Computed values

| compound | symmetry | system | method | remark | result |
|---|---|---|---|---|---|
| ruthenium monoaluminide | Pm-3m, cubic | B$_\text{i}$ defect, minimum-energy position, 2 Al and 4 Ru around B, α-B (rhombohedral) as the reservoir | r2SCAN+rVV10 on rescaled r2SCAN geometries | not checked against measurements | solution energy without ZPE correction 0.89 eV |
| elemental iron | Im-3m, cubic | N$_\text{i}$ defect, FM state, most stable position, N 6-fold coordinated to Fe, N chemical potential from N$_{2}$(g) | PBEsol on rescaled RPBE geometries | the same calculation in RPBE missed its lab check on heats of solution | solution energy without ZPE correction -0.02 eV; solution energy including RPBE zero-point energy 0.00 eV |
| pentatitanium trisilicide | P6$_{3}$/mcm, hexagonal | W$_\text{Si}$ defect, element-rich limits at μ$_{i}$ = μ$_{i}$(pure element) or where a vacancy formation energy reaches zero, other compounds neglected | PBEsol on r2SCAN geometries | not checked against measurements | heat of solution of bulk tungsten at the Ti-rich limit 1.25 eV; heat of solution of bulk tungsten at the Si-rich limit 3.49 eV |
| Mo$_{3}$Al | Pm-3n, cubic | O$_\text{i}$ defect, minimum-energy configuration, O uptake from O$_{2}$ gas | PBEsol on rescaled r2SCAN geometries | not checked against measurements | solution energy without ZPE correction -0.06 eV; impurity solution energy after r2SCAN zero-point correction 0.00 eV |
| an extra Mg atom in organosilicate glass (SiCOH) with one methyl group to three Si | - | charge +2, Fermi level at mid-gap, mean over cells' lowest sites | HSE06 on r2SCAN geometries | not checked against measurements; the glass is a bond-switching model | solution energy relative to an isolated Mg atom -1.42 eV |
| interstitially incorporated Li in amorphous WN | - | inserted into the largest voids, then relaxed, average over sites | RPBE on r2SCAN geometries | not checked against measurements; a learned potential made the glass | solution energy referenced to bulk Li -0.97 eV |
| amorphous SiOCN with 11% H (modelled as Si40O40N18C10H14) | - | one HCl molecule, at one cell's lowest site, centred 2.78 Å from the nearest atom of the undisturbed glass, closest contact H to O 1.80 Å | r2SCAN+rVV10 | not checked against measurements; the glass is a bond-switching model; for the intact gas, which may also react with the glass | ΔE$_{sol}$ (free gas → dissolved state, negative if exothermic) -0.51 eV; zero-point vibrational energy (ZPVE) correction to the solution energy 0.05 eV |
| TiAl3 | I4/mmm | Si on Al's site, the lowest of the inequivalent sites, rich limits set by the pure elements or spontaneous vacancies, ignoring other compounds | RPBE on r2SCAN geometries | not checked against measurements | heat of solution of bulk silicon at the Ti-rich limit -0.69 eV; heat of solution of bulk silicon at the Al-rich limit -0.17 eV |